{"formula": "reduced-density amorphous InGaZnO4 (ρ = 5.53 g cm⁻³)", "case": "O atom (bonded to 1 In, 2 Ga and 1 Zn; 3.99 Å from the defect) at interstitial H (charge +1; as a hydroxyl; nearest metals Zn at 2.4 Å, Zn at 2.4 Å, Zn at 2.4 Å, Ga at 2.4 Å and In at 2.7 Å)", "xc": "HSE06 on r2SCAN geometries", "remark": "such values missed their lab check; a learned potential made the glass", "quadrupole coupling C_Q of ¹⁷O [MHz]": -2.23}